## tetragonal Mg2AsH (space group P4/mmm), substitutional Ge impurity at the As site, 1 in 8
DFT-PBEsol results
energy of substitution: 1.4 eV